Simulation summary

Pb2La [Cmmm, #65] / PBEsol / ΔHf -0.6 eV atom⁻¹; vs experiment: Pb2La (phase not stated): formation enthalpy -180.8 kJ/mol (direct isoperibol calorimetry)